r2SCAN molecular dynamics gives the recoil ejection of F from the surface of chlorine-terminated silicon (111) surface (one Cl per topmost atom) after replacing 2.6 chlorine atoms per square nanometer with fluorine (F coordinated to 1 Si of the surface and sitting 0.45 Å below the top atom, one run after a 6.708 eV kick straight out along the normal, lateral cell area 1.15 nm², 0 K) a highest force resisting the escape of F from the surface of 4.25 eV/Å, an upward displacement of the F atom at maximum force of 0.45 Å, an emission angle with respect to the normal at the moment the fluorine escapes the surface of 0 deg, a lateral kinetic energy of the F atom as it clears the surface of 0.00 eV, a lattice kinetic energy as the departing F atom clears the slab of 0.25 eV and a largest slab-atom displacement at the moment the ejected F comes clear of 0.52 Å.
r2SCAN molecular dynamics gives the recoil ejection of F from the surface of Mo(110), with half a layer of O in threefold hollows (2×1), then modified (added F: 3.6 per nm²) (one trajectory with 5.296 eV imparted along the outward normal to the topmost atom, F, held to the surface by 3 F-Mo bonds, 1.12 nm² surface cell at 0 K) a highest force resisting the escape of F from the surface of 2.79 eV/Å, an upward displacement of the F atom at maximum force of 0.71 Å, an emission angle with respect to the normal at the moment the fluorine escapes the surface of 6 deg, a lateral kinetic energy of the F atom as it clears the surface of 0.01 eV, a lattice kinetic energy as the departing F atom clears the slab of 0.09 eV and a largest slab-atom displacement at the moment the ejected F comes clear of 0.14 Å.
r2SCAN molecular dynamics gives the recoil ejection of F from the surface of TiN(100) slab, bare before N was replaced by 3 F at 1.4 per nm² (F sitting 2.01 Å below the top atom, 5-fold coordinated to substrate Ti, one run after a 9.946 eV kick straight out along the normal, lateral cell area 0.71 nm², 0 K) a highest force resisting the escape of F from the surface of 4.34 eV/Å, an upward displacement of the F atom at maximum force of 1.34 Å, an emission angle with respect to the normal at the moment the fluorine escapes the surface of 0 deg, a lateral kinetic energy of the F atom as it clears the surface of 0.00 eV, a lattice kinetic energy as the departing F atom clears the slab of 1.08 eV and a largest slab-atom displacement at the moment the ejected F comes clear of 1.33 Å.